| formula | case | theory | remark | result |
|---|---|---|---|---|
| reaction MoH2(EtCp)2* + O* → MoH2(EtCp)* + cyclo[C(CH2CH3)(O)CHCHCHCH]* on Mo(110) | - | harmonic transition-state theory on rev-vdW-DF2 | this method missed its lab check on barriers; the saddle is only one stage's, and another may be higher; the barrier may be too low, as DFT didn't follow the whole path; DFT didn't follow the whole path | log10(kf/s⁻¹) at 200 °C, per site at unit coverages -8.8; log10(kf/s⁻¹) at 300 °C, per site at unit coverages -5.1; log10(kf/s⁻¹) at 400 °C, per site at unit coverages -2.5; log10 of the site-normalized backward rate constant in s⁻¹ at unit coverages, 300 °C 6.1 |
| grain-boundary N in fcc Cu (Σ9 asymmetric tilt, planes (111)/(-1-15), axis [1-10]) | one solute atom per 1.00 nm² | GGA-PBEsol | only its sign in r2SCAN was checked against measurements | Δ(2γ_int) per solute atom in the Rice-Wang model, solute at its most stable site on either fracture surface (negative = embrittling) -1.12 eV |
| amorphous HfO₂ with 6.7×10¹⁴ OH/cm² | reaction O-H* + HfCp(OMe)3 → O-Hf(C5H5)(OMe)2* + MeOH (HfCp(OMe)3 = (cyclopentadienyl)trimethoxohafnium), 1.19 nm² cell, gas at 10 Pa | transition-state theory on rev-vdW-DF2//r2SCAN+rVV10 | this method missed its lab check on sticking probabilities; one patch of a glass that a learned potential made | Arrhenius Ea of the reaction from the adsorbed state at 250 °C 0.70 eV; log10 of the first-order rate constant for reaction of the adsorbed species, in s⁻¹, at 250 °C 7.0; log10 of the reactive sticking coefficient at 250 °C 0.0 |
| amorphous In-Ga-Zn oxide (In:Ga:Zn = 3:1:2) | In atom (bonded to 5 O; 2.92 Å from the defect) at an O vacancy (charge 0; the missing O was bonded to 3 In and 1 Zn; nearest metals Zn at 1.6 Å, In at 1.9 Å, In at 2.5 Å, In at 2.9 Å and In at 3.1 Å) | r²SCAN | not checked against measurements; a learned potential made the glass; it may ionize in a larger cell; with the core hole its sign may differ | In 1s XPS binding energy shift (initial-state approximation) referenced to the mean of all In sites in the defect-free film 0.28 eV; change in the atom's initial-state In 1s binding energy on introducing the defect -0.04 eV |
| Si-N bond scission by aqueous HF in SiF₃-N(SiH₃)₂ (a model cluster for Si3N4) | 3 further explicit waters, etchant at 1 mol/L, associative path | PBE0-D3(BJ)/SMD//B3LYP-D4 | this method missed its lab check | free energy of the pre-reaction complex with respect to the isolated reactants at 25 °C 35.1 kJ mol⁻¹; free energy of TS1 with respect to the isolated reactants at 25 °C (Si–F formation with 2 H transfers) 37.6 kJ mol⁻¹; Gibbs free energy of the first intermediate (adduct) relative to the separated reactants at 25 °C 3.2 kJ mol⁻¹; ΔG of TS2 vs. separated reactants (H transfer, 25 °C) 23.5 kJ mol⁻¹; Gibbs free energy change from the separated reactants to the second intermediate, an adduct, at 25 °C 8.2 kJ mol⁻¹; relative Gibbs energy of the third transition state (Si-O bond formation, 25 °C, separated reactants = 0) 26.0 kJ mol⁻¹ |
| cleavage of hydrogen from surface-bound CHNH₂, with CNH₂ and H both staying adsorbed, on CoSi₂(111) terminated by silicon | - | RPBE//rev-vdW-DF2 | not checked against measurements | reaction energy for separately adsorbed reactants and products -0.04 eV |
| bare WC(0001), ending in W | bis(ethylcyclopentadienyl)ruthenium adsorbed, 0.88 nm² cell, gas at 10 Pa | transition-state theory on optB88-vdW//r2SCAN+rVV10 | not checked against measurements; crowded by its periodic images; the adsorbed molecule has a nearly broken bond | log10(equilibrium coverage) of the molecularly adsorbed species at 250 °C, as a fraction of sites and with reactions neglected 0.0 |
| Ge(001)-(2×1):Cl surface, apart from the reacting sites | reaction SiH4(g) → SiH3* + H* (dissociative adsorption) at the two atoms of one dimer (bare Ge and bare Ge), 2.56 nm² cell | transition-state theory on HSE06-D3(BJ)//r2SCAN+rVV10 with a ωB97M-V cluster correction | r2SCAN+rVV10 missed its lab check on barriers | common logarithm of the barrier-crossing frequency per free site, in s⁻¹, from the gas at 1 Torr and 300 °C 1.3; common logarithm of the barrier-crossing frequency per free site, in s⁻¹, from the gas at 1 Torr and 400 °C 1.6; common logarithm of the barrier-crossing frequency per free site, in s⁻¹, from the gas at 1 Torr and 500 °C 1.9 |